Simulation summary

crystal; symmetry; system; theory; remark; result
a-Si3N4 with coverages of 4.3 nm⁻² for F and 4.3 nm⁻² for NH; -; "etch step (*N)2SiF2 + HF(g) + NH3(g) → (*N)SiF3 + *NH + NH3(g) (HF breaking the Si-N back bond, with NH3 as the proton's relay; once the site has reacted with 1 HF), at the silicon atom that originally has 1.58 and 1.58 Å Si-F bonds and 1.72 and 1.74 Å Si-N bonds, losing the 1.72 Å bond, 1.16 nm² per cell"; r2SCAN+rVV10; "this method missed its lab check on barriers; a higher saddle may lie on the way; a lower adsorbed state, with the proton already passed, may exist; its edge-sharing tetrahedra may be unusually reactive; one patch of a glass that a learned potential made; one site of one small amorphous model; the surface is metastable, as it has a lower form"; forward barrier from the adsorbed state 0.78 eV
Si(100)-(2×1), with one Cl on each dimer atom; -; reaction Cl* + AsH3 → AsH2* + HCl, 1.18 nm² cell, gas at 10 Pa; transition-state theory on ωB97M-V//r2SCAN+rVV10; r2SCAN+rVV10 missed its lab check on sticking probabilities; "log10 of the site-normalised net rate (s⁻¹) at 150 °C, parallel reactions not considered -12.1; log10 of the site-normalised net rate (s⁻¹) at 250 °C, parallel reactions not considered -9.6; log10 of the site-normalised net rate (s⁻¹) at 350 °C, parallel reactions not considered -7.8; log10 of the site-normalised net rate (s⁻¹) at 450 °C, parallel reactions not considered -6.6"
amorphous Ga-Zn-O with Ga:Zn = 5:1; -; "Ga atom (with a share of the trapped electrons; neighbours O at 1.91, 1.96 and 1.99 Å; nearest metal Ga at 2.80 Å; 1.75 Å from the defect) at an O vacancy (charge 0; the missing O was bonded to 2 Ga and 2 Zn; nearest metals Ga at 1.5 Å, Ga at 1.7 Å, Zn at 2.5 Å, Zn at 2.6 Å and Ga at 3.3 Å)"; LAK on r2SCAN geometries; "such values missed their lab check; a learned potential made the glass"; "⁷¹Ga quadrupolar coupling constant C_Q -26.2 MHz; electric-field-gradient (EFG) asymmetry η 0.57"
the second intermediate in the aqueous cleavage of the Si-H bond of Si(GeH3)F2-H (a cluster model of SiGe) by OH⁻; -; "3 further explicit waters, etchant at 1 mol/L, associative path; at this point: with the bond broken and a new group on the center"; ωB97M-V/SMD//B3LYP-D4; -; "IAO net charge q(Si) of the central atom 1.67 e; net atomic charge of the leaving H from IAO population analysis -0.59 e; Wiberg bond index of the newly formed Si–O bond 0.82"
neutral loss of CF3 on electron ionization of gaseous CF3CF2CHF2 (products: CHF2CF2⁺ + CF3 + 2 e⁻); -; parent molecule: 1,1,1,2,2,3,3-heptafluoropropane; ωB97M-V//ωB97X-D3(BJ); -; thermodynamic threshold (T = 0 K) 12.84 eV
dissociative electron ionisation of an isolated SiF3O molecule into SiOF2⁺, atomic fluorine and 2 outgoing electrons; -; -; B2GP-PLYP-D3(BJ)//ωB97X-D3(BJ); not checked against measurements; thermodynamic threshold (T = 0 K) 15.76 eV
gallium mononitride (GaN); -; Ta_Ga center, μ_tot(q = +2) = 0 μB, μ_tot(q = +1) = 1 μB; DFT (r2SCAN); "one charge would lose its carrier to a band; such energies were too low in their lab check"; "vertical photoionisation energy for electron release from charge state +1 0.51 eV; vertical luminescence energy for valence-band hole capture, initial defect charge +1 1.85 eV"
alpha-aluminum trifluoride; No. 167; W_Al center, atoms exchanged with reservoirs of the pure elements; hybrid DFT (HSE06); "a hybrid suits this metal reservoir poorly; not checked against measurements"; formation energy in the -2 charge state with the Fermi level at the valence band maximum 26.92 eV
amorphous In-Ga-Zn oxide (In:Ga:Zn = 2:1:1); -; "O atom (of a hydroxyl; neighbours Zn at 1.97 Å (which has 4 O), Zn at 2.02 Å (4 O), In at 2.24 Å (6 O); H at 1.006 Å; 1.01 Å from the defect) at interstitial H (charge +1; as a hydroxyl; nearest metals Zn at 2.2 Å, Ga at 2.4 Å, Zn at 2.4 Å, In at 2.6 Å and In at 2.8 Å)"; LAK on r2SCAN geometries; "such values missed their lab check; a learned potential made the glass"; "C_Q(¹⁷O) -4.10 MHz; electric-field-gradient (EFG) asymmetry η 0.49"
vacuum-separated Hf0.5Zr0.5O2 (111) slab containing 5 cation planes and constructed from the non-centrosymmetric orthorhombic structure (space group Pca2_1); -; 4 H2O adsorbed for every 45 Å² of each face, alternately stacked Hf and Zr planes, polar direction parallel to c; r2SCAN+rVV10; not checked against measurements; "bond length averaged over cation layer 1 counting inward from the face toward which the polarization points 2.125 Å; bond length averaged over cation layer 2 counting inward from the face toward which the polarization points 2.129 Å; bond length averaged over cation layer 3 counting inward from the face toward which the polarization points 2.130 Å; bond length averaged over cation layer 4 counting inward from the face toward which the polarization points 2.130 Å; bond length averaged over cation layer 5 counting inward from the face toward which the polarization points 2.135 Å"
the reaction CNH* → NH* + C* on Si-terminated tetragonal WSi2(112); -; -; optB88-vdW//rev-vdW-DF2; "the same calculation in rev-vdW-DF2 missed its lab check; the surface itself rearranges; the barrier may be too low, as DFT didn't follow the whole path"; forward activation barrier from the adsorbed reactant 0.91 eV
elementary step SiI3CH2CHCH2* → SiI2CH2CHCH2* + I* at the Co/Si-terminated (100) surface of CoSi; -; -; harmonic transition-state theory on optB88-vdW//rev-vdW-DF2; "the same calculation in rev-vdW-DF2 missed its lab check on barriers; a pose with a barely broken bond is lower"; log10 of the reverse reaction rate per site in s⁻¹ at unit coverages and 300 °C -2.4
hydroxylated m-HfO2(-111) (2.3 terminal OH and 2.3 μ-OH per nm²); -; band of the symmetric C-H stretch of CH3 bonded to Si (3 modes per cell) at the reacting site after the step O-H* + SiMe3Cl → O-SiMe3* + HCl, 1.3 nm² supercell; r2SCAN+rVV10; "not checked against measurements; the product may have lower forms"; infrared intensity I_⊥ (per cell, field perpendicular to the surface plane) 1.9 km/mol
CHC(O)CHO* + O* → CHC(O)CO* + OH* step on the (111) surface of Cu; -; -; rev-vdW-DF2; this method missed its lab check; E_act vs. separately adsorbed reactants 0.86 eV
ruthenium monoaluminide (RuAl); No. 221; Ar_Al center; RPBE + defect scattering theory; "not checked against measurements; may not be converged with the cell's size"; dρ_0/dc (c → 0) 1.70 μΩ cm per at.%
the reaction Si(CH3)3(OC(CF3)(CHC(CF3)(O)))* → hfac* + Si(CH3)3* on Ru(0001); -; hfac: hexafluoroacetylacetonate; harmonic transition-state theory on RPBE//rev-vdW-DF2; the reactant is unbound in this method, so this means little; "decadic logarithm of the forward rate coefficient in s⁻¹ at 200 °C -2.4; decadic logarithm of the forward rate coefficient in s⁻¹ at 300 °C 0.1; decadic logarithm of the forward rate coefficient in s⁻¹ at 400 °C 1.8"
gas-phase reaction Ru(Me-amd)3 + H2O → Ru(OH)(Me-amd)2 + HMe-amd; -; Me-amd: N,N'-dimethylacetamidinato; r2SCAN-D4//PBE0-D3(BJ); "not checked against measurements; the saddle lies below the separated products; the barrier from the reactants' complex may be much higher"; enthalpy of activation, ΔH‡, at T = 298 K for a single step, with separated reactants as the zero of enthalpy 15.2 kJ mol⁻¹
(100) surface of β-ZrF4; -; reaction Zr(dmae)2* + 2 F* → Zr vacancy + ZrF2(dmae)2(g) (dmae = 2-dimethylaminoethoxide) at a top Zr atom (originally bonded to 6 F), surface unit cell of 1.54 nm²; HSE06-D3(BJ)//r2SCAN+rVV10; "not checked against measurements; a state may be metastable"; E_des(etch product) 3.80 eV
gaseous Si(OH)(OtBu)2; -; name: bis(tert-butoxo)(hydroxo)silicon; B2GP-PLYP-D3(BJ)//ωB97X-D3(BJ); not checked against measurements; "IE_v 7.18 eV; adiabatic ionisation potential (AIP) 5.63 eV; vertical EA 0.29 eV; adiabatic electron affinity EA_ad 1.20 eV; anion vertical electron detachment energy (VEDE) 2.10 eV"
magnesium monoxide (MgO); -; Al_Mg center; hybrid DFT (HSE06); this method missed its lab check; "most positive stable charge 1 e; lowest stable net charge 0.00 e"
O3 on substrate-free monolayer h-BN; -; adsorbed without dissociation, 0.74/nm²; ωB97M-V//r2SCAN+rVV10; not checked against measurements; ΔE_ads (negative means binding) -0.18 eV
aluminium (Al); No. 225; one boron atom captured by a single vacancy, 5 aluminum atoms adjacent to B, counting the energy to form the vacancy, referenced to rhombohedral α-boron; DFT (r2SCAN); not checked against measurements; heat of solution without zero-point correction 2.12 eV
AsPdSe; No. 198; r2SCAN-optimized geometry; PBEsol + Boltzmann transport with a constant mean free path; not checked against measurements; "transverse orbital magnetoresistance Δρ/ρ at Bλ = 100 T nm (averaged over three axes) 1.5 %; transverse orbital magnetoresistance Δρ/ρ at Bλ = 1000 T nm (averaged over three axes) 43 %; three-axis-averaged longitudinal orbital magnetoresistance at Bλ = 100 T·nm 0.58 %; three-axis-averaged longitudinal orbital magnetoresistance at Bλ = 1000 T·nm 13 %"
amorphous In-Ga-Zn-O (In:Ga:Zn = 1:3:2); -; "O atom (neighbours Ga at 1.80 Å (which has 4 O), In at 2.05 Å (5 O), Zn at 2.18 Å (5 O); 2.7 Å from the defect) at interstitial H (charge -1; as H on metal; nearest metals Zn at 1.6 Å, Ga at 1.8 Å, Zn at 2.8 Å, Zn at 2.9 Å and Ga at 2.9 Å)"; HSE06 ΔSCF on r2SCAN geometries; "not checked against measurements; a learned potential made the glass; usually not the lowest form at this charge; without the cell's charged background, about 0.2 eV higher per unit of positive charge"; O 1s core-level binding energy shift relative to the O average in the defect-free film -0.73 eV